1. amorphous oxide with a metal composition of In:Ga:Zn = 5:1:6, O atom (neighbours Ga at 1.92 Å (which has 5 O), Zn at 2.02 Å (4 O), In at 2.20 Å (4 O), In at 2.21 Å (6 O); 3.21 Å from the defect) at an O vacancy holding one H (charge -1; as H on metal; the missing O was bonded to 2 In and 2 Zn; nearest metals Zn at 1.8 Å, In at 1.9 Å, In at 1.9 Å, Zn at 2.5 Å and Zn at 3.1 Å): r2SCAN (remark: not checked against measurements; a learned potential made the glass; the structure isn't a minimum in HSE06; metals trap two of the electrons, and in HSE06 such forms are almost never as stable as charge +1; without the cell's charged background, about 0.2 eV higher per unit of positive charge; with the core hole its sign may differ) initial-state O 1s core-level shift (CLS) from the mean O binding energy in the defect-free film 0.73 eV, initial-state O 1s core-level binding energy shift relative to the same atom in the defect-free structure 0.37 eV
2. non-crystalline Ga-Zn oxide of metal composition Ga:Zn = 1:1, O atom (bonded to 2 Ga and 1 Zn; 3.54 Å from the defect) at interstitial H (charge -1; as H on metal; nearest metals Zn at 1.6 Å, Zn at 2.2 Å, Zn at 2.4 Å, Zn at 2.8 Å and Ga at 2.8 Å): r2SCAN (remark: not checked against measurements; a learned potential made the glass; usually not the lowest form at this charge; includes a lasting rearrangement of the glass; without the cell's charged background, about 0.2 eV higher per unit of positive charge; with the core hole its sign may differ) initial-state O 1s core-level shift (CLS) from the mean O binding energy in the defect-free film 0.16 eV, initial-state O 1s core-level binding energy shift relative to the same atom in the defect-free structure -0.06 eV
3. amorphous Ga2O3 (a-Ga2O3), O atom (bonded to 3 Ga; 2.31 Å from the defect) at an O vacancy holding one H (charge +1; as H on metal; the missing O was bonded to 3 Ga; nearest metals Ga at 1.9 Å, Ga at 2.2 Å, Ga at 2.6 Å, Ga at 2.7 Å and Ga at 2.9 Å): r2SCAN (remark: not checked against measurements; a learned potential made the glass; without the cell's charged background, about 0.2 eV higher per unit of positive charge; with the core hole its sign may differ) initial-state O 1s core-level shift (CLS) from the mean O binding energy in the defect-free film 0.37 eV, initial-state O 1s core-level binding energy shift relative to the same atom in the defect-free structure 0.54 eV
4. amorphous In-Zn oxide (In:Zn = 1:1), O atom (bonded to 4 Zn; 1.99 Å from the defect) at interstitial H (charge -1; as a hydroxyl; nearest metals Zn at 2.6 Å, Zn at 2.6 Å, In at 2.7 Å, In at 2.7 Å and Zn at 3.0 Å): r2SCAN (remark: not checked against measurements; a learned potential made the glass; it may ionize in a larger cell; metals trap two of the electrons, and in HSE06 such forms are almost never as stable as charge +1; includes a lasting rearrangement of the glass; without the cell's charged background, about 0.2 eV higher per unit of positive charge; with the core hole its sign may differ) initial-state O 1s core-level shift (CLS) from the mean O binding energy in the defect-free film 0.17 eV, initial-state O 1s core-level binding energy shift relative to the same atom in the defect-free structure 0.11 eV
5. non-crystalline In-Ga oxide of metal composition In:Ga = 1:5, O atom (bonded to 1 In and 2 Ga; 2.09 Å from the defect) at interstitial H (charge -1; as a hydroxyl; nearest metals Ga at 2.5 Å, Ga at 2.6 Å, Ga at 2.8 Å, Ga at 3.0 Å and Ga at 3.2 Å): r2SCAN (remark: not checked against measurements; a learned potential made the glass; metals trap two of the electrons, and in HSE06 such forms are almost never as stable as charge +1; includes a lasting rearrangement of the glass; without the cell's charged background, about 0.2 eV higher per unit of positive charge; with the core hole its sign may differ) initial-state O 1s core-level shift (CLS) from the mean O binding energy in the defect-free film 0.15 eV, initial-state O 1s core-level binding energy shift relative to the same atom in the defect-free structure 0.07 eV
6. amorphous In-Zn oxide (In:Zn = 5:1), O atom (bonded to 3 In and 1 Zn; to 2 In and 1 Zn without the defect; 3.45 Å from the defect) at an O vacancy (charge +2; the missing O was bonded to 4 In; nearest metals In at 2.4 Å, In at 2.4 Å, In at 2.6 Å, In at 2.7 Å and In at 3.6 Å): r2SCAN (remark: not checked against measurements; a learned potential made the glass; without the cell's charged background, about 0.2 eV higher per unit of positive charge; with the core hole its sign may differ) initial-state O 1s core-level shift (CLS) from the mean O binding energy in the defect-free film 0.07 eV, initial-state O 1s core-level binding energy shift relative to the same atom in the defect-free structure -0.19 eV
7. amorphous In-Ga-Zn oxide (In:Ga:Zn = 1:4:1), O atom (bonded to 1 In and 2 Ga; 3.43 Å from the defect) at an O vacancy holding one H (charge -1; as H on metal; the missing O was bonded to 1 In, 1 Ga and 2 Zn; nearest metals Zn at 1.9 Å, Zn at 2.0 Å, Ga at 2.2 Å, In at 2.2 Å and Ga at 3.4 Å): r2SCAN (remark: not checked against measurements; a learned potential made the glass; metals trap two of the electrons, and in HSE06 such forms are almost never as stable as charge +1; includes a lasting rearrangement of the glass; without the cell's charged background, about 0.2 eV higher per unit of positive charge; with the core hole its sign may differ) initial-state O 1s core-level shift (CLS) from the mean O binding energy in the defect-free film 0.07 eV, initial-state O 1s core-level binding energy shift relative to the same atom in the defect-free structure -0.05 eV
8. non-crystalline In-Ga oxide of metal composition In:Ga = 1:2, O atom (bonded to 1 In and 2 Ga; 3.05 Å from the defect) at an O vacancy holding two H (charge 0; as two H on metals; the missing O was bonded to 2 Ga; nearest metals Ga at 1.7 Å, Ga at 1.9 Å, Ga at 2.6 Å, In at 3.4 Å and In at 3.5 Å): r2SCAN (remark: not checked against measurements; a learned potential made the glass; includes a lasting rearrangement of the glass; with the core hole its sign may differ) initial-state O 1s core-level shift (CLS) from the mean O binding energy in the defect-free film -0.20 eV, initial-state O 1s core-level binding energy shift relative to the same atom in the defect-free structure 0.01 eV